Simulation summary

Task: estimate the HSE06 on r²SCAN+rVV10 geometries result for a freestanding (110)-oriented tetragonal HfO₂ (P42/nmc) thin film with a thickness of 6 cation layers (hkl for a 3.6 × 3.6 × 5.2 Å cell, 1×2 in-plane cell, bare, symmetry enforced) (remark: not checked against measurements; keeps its phase only while its symmetry is held; the k-mesh can miss a band edge).
Answer: two-surface average ionization energy (IE) 8.86 eV, χ (mean of both faces) 3.54 eV and calculated bandgap (counting any surface states) 5.3 eV

Q: What does HSE06 on r²SCAN geometries give for an O atom (bonded to 2 In and 1 Zn; 2.87 Å from the defect) at an O vacancy holding two H (charge +2; as one H on metal and a hydroxyl; the missing O was bonded to 2 Ga and 1 Zn; nearest metals Ga at 1.8 Å, Zn at 2.0 Å, Ga at 2.7 Å, Zn at 3.1 Å and Zn at 3.6 Å) in InGaZnO₄ (amorphous, low density, 5.24 g/cm³) (remark: such values missed their lab check; a learned potential made the glass)?
A: The ¹⁷O C_Q is -4.27 MHz.

Q: What does r²SCAN+rVV10 give for a surface Si atom (bonded to 3 O, and to F of the adsorbate; 1.8 Å below the adsorbate-free surface's top heavy atom) beside reacted PF5 (split into F4HOP (with OH from the slab, with no bond to the surface) and F (on Si)) on (101) face of alpha-cristobalite SiO₂ carrying 4.9 hydroxyls per square nanometre as single silanols (surface coverage 0.61 nm⁻²) (remark: other products may be lower)?
A: The shortest Si–O bond is 1.60 Å, the longest Si–O bond is 1.61 Å and the length of the Si-F bond to the adsorbed species is 1.58 Å.

Task: estimate the HSE06 result for hydrogen at an interstitial site (Hᵢ) in w-aluminum nitride (net magnetization 0 μB (q = +1), 1 μB (q = 0), metastable geometry for q = +1) (remark: one charge is never the lowest (negative U); such values missed their lab check).
Answer: E(q = +1, Req of q = 0) − E(q = +1, Req of q = +1) 3.54 eV

Q: What does transition-state theory on RPBE//r²SCAN+rVV10 give for the etch step *RuO2 + *Cl → RuO2Cl(g) (the Ru is an adatom, and takes Cl from the terrace) on Ru(0001) with 1.0 Cl per nm² on its terrace (1.01 nm² cell) (remark: not checked against measurements; a structure isn't fully relaxed; its electronic state is in doubt; the products lie above the transition state)?
A: The log10 k_forward (s⁻¹) from the initial state, 25 °C is -3.8, the log10 k_forward (s⁻¹) from the initial state, 250 °C is 3.7 and the log10 k_forward (s⁻¹) from the initial state, 600 °C is 7.7.

Task: estimate the HSE06-D3(BJ)//r²SCAN+rVV10 result for the reaction Si3H8(g) → SiH(SiH3)2* + H* (dissociative adsorption) at the two atoms of the upper terrace's last dimer (bare Si and bare Si) on rebonded SB steps on clean Si(001)-(2×1) (4.73 nm² supercell) (remark: not checked against measurements; the steps were kept buckled, though a level form with spins is lower in some methods).
Answer: reactant adsorption energy (negative if bound) -1.14 eV and reaction energy relative to the separated reactants -2.74 eV

Q: What does r²SCAN on r²SCAN+rVV10 geometries give for a surface Zr atom (bonded to 6 O; 1.3 Å below the adsorbate-free surface's top heavy atom) beside reacted Cl2 (split into Cl (on Zr) and ClHO (with OH from the slab, on Zr)) on hydroxylated (1̄11) face of monoclinic-phase ZrO₂ bearing 4.5 bridging OH groups per square nanometer (surface coverage 0.75 nm⁻²) (remark: other products may be lower)?
A: The Q_Bader of Zr (ground state) is 2.66 e and the final-state partial charge on Zr from Bader analysis, including the charge of the core hole is 2.69 e.

Q: What does rev-vdW-DF2 give for the band of the N-H stretch of hydrogen-bonded NH bonded to two Si (one mode per cell) at the reacting site after the step N-H* + SiMe3Cl → N-SiMe3* + HCl on β-Si₃N₄(0001) with 6.0 NH₂/nm² and 6.0 NH/nm² (1.5 nm² surface cell) (remark: the product may have lower forms)?
A: The mean bond distance of the stretching bonds is 1.037 Å.

Task: estimate the RPBE//rev-vdW-DF2 result for CHOH(a) → CH(a) + OH(a) at the Si-terminated MoSi₂(112) surface, tetragonal polymorph (remark: the surface itself rearranges).
Answer: activation energy (Ea) relative to the adsorbed reactant state 0.72 eV

Q: What does rev-vdW-DF2//r²SCAN+rVV10 give for OH-terminated amorphous Al₂O₃ (restructured, HF uptake of 1.8 molecules nm⁻²) (1.11 nm² supercell) (remark: a rebuilt layer, which a real surface needn't reach; one patch of a glass that a learned potential made)?
A: The vacuum level shift relative to the unmodified surface, referenced to the electrostatic potential deep in the slab is -0.03 eV.

Q: What does B3LYP-D4/C-PCM give for INT2 for aqueous H₃PO₄-assisted Si–N hydrolysis of the Si3N4 model cluster Si(NHSiH₃)₂(OH)-NHSiH₃ (3 further explicit waters, etchant at 1 mol/L, associative path; at this point: adduct)?
A: The length of the Si–N bond to the leaving group is 1.857 Å.

Q: What does HSE06 give for Sn migration by the vacancy mechanism in 4H-SiC (P63mc) (path: the lowest for long-range travel within one plane, on Si's site, paired with a vacancy of Si, charge -2) (remark: not checked against measurements)?
A: The migration energy ΔEm is 2.99 eV.